With HSE06 on r²SCAN+rVV10 geometries, we obtain for a free-standing (001) slab of tetragonal (P42/nmc) HfO2 with 6 cation layers (indexed using lattice constants 3.6 × 3.6 × 5.2 Å, double-sided O adsorption as peroxo species, +1 O per face per lateral cell of 25 Å²) (remark: this method missed its lab check; it may have no barrier to the lower form; only metastable; the k-mesh can miss a band edge) an ionisation potential from the bulk valence band maximum at the higher-vacuum-level face of 9.06 eV and an ionisation potential from the bulk valence band maximum at the lower-vacuum-level face of 8.94 eV.